[TASK] a-SiO2/a-InGaZnO4 interface with a nearby oxygen vacancy, z = 1.6 Å into amorphous SiO2, with z = 0 at interface 1 (remark: one site in one model; shallow levels aren't counted): thermodynamically stable charge state with E_F at the valence band maximum of amorphous InGaZnO4 = 2 e, stable charge state with the Fermi level at the conduction band minimum of a-InGaZnO4 = 0.00 e
[r2SCAN] carbon on the oxygen site with added fluorine near the interface of a-Al2O3 on a-InGaZnO4, z = 2.8 Å into amorphous InGaZnO4, with z = 0 at interface 1 (remark: one site in one model; shallow levels aren't counted; includes a wider rearrangement of the stack): thermodynamically stable charge state with E_F at the valence band maximum of amorphous InGaZnO4 = 4 e, stable charge state with the Fermi level at the conduction band minimum of a-InGaZnO4 = 3 e